aluminum monotelluride in P6$_3$/mmc, hexagonal; AMSET without the carriers' screening of phonons (r2SCAN's bands fitted to HSE06's, with spin-orbit coupling); thermoelectric power from AMSET for 10¹⁹ holes/cm³ at 600 K: 294 μV K⁻¹; intrinsic hole–polar-phonon scattering rate at 600 K: 58.4 per ps